With r2SCAN on HSE06 geometries, we obtain for Re on Mg's site in MgO (Fm-3m) (charge +3, spin 1, about D4h symmetry, nucleus: Re with 6 O at 1.95 to 2.02 Å, part of the defect and with the most spin) a Voronoi spin population of the atom of 1.426 electrons. Calculations on the band of the Si-O stretch of O bonded to Ru and Si (the higher in wavenumber of 2 such; one mode per cell) at the reacting site after the step O-H* + O-Ru(C5H5)* → (O)2Ru* + CpH (earlier: RuCp2 binds at O-H and loses Cp as CpH) on amorphous SiO2 with 4.1 OH per nm² (1.5 nm² cell) with rev-vdW-DF2 (remark: one small patch, and a learned potential made the glass; the product may have lower forms) yield a mean internuclear distance r of the bonds taking part in the stretch of 1.618 Å. With DD-PBE0 on HSE06 geometries, we obtain for B on Si's site next to Mg on Si's site in beta-Si3N4 (P63/m) (charge -2, spin 1/2, about Cs symmetry, nucleus: Mg with 4 N at 1.93 to 2.00 Å, part of the defect, 2.0 Å from the atom with the most spin) a ²⁵Mg NQCC of -6.00 MHz and a Voronoi spin population of the atom of 0.000 electrons. Calculations on Li on Ga's site next to Ti on Ga's site in β-Ga2O3 (C2/m) (charge +2, spin 3/2, on the Ga site with 4 O at a mean 1.84 Å and the Ga site with 6 O at a mean 2.00 Å, about Cs symmetry, nucleus: O with 3 Ga at 1.86 to 1.99 Å, 4.9 Å from the atom with the most spin, mean of 2 alike) with r2SCAN on HSE06 geometries (remark: the ground state is unsure) yield a ¹⁷O quadrupolar coupling constant CQ of 2.47 MHz and a Voronoi spin population of the atom of 0.175 electrons.